Computed values

Compound  Symmetry  Method  Energy of formation [eV per atom]
Nb2GeSi2As  P4mm  PBEsol  -0.6